Calculated properties

compound, case, method, remark, ν̃_harm [1/cm]
otherwise H-covered Si(001)-2×1, "gain peak (mostly the umbrella of CH3 bonded to Ge) in the infrared difference spectrum (after less before, reacting groups only, field normal to the surface, 20 cm-1 line width) of the step SiH3CH3(g) → SiH3* + CH3* (at the two atoms of one dimer (bare Ge and bare Ge)), 2.4 nm² cell", r²SCAN+rVV10, the product may have lower forms, 1229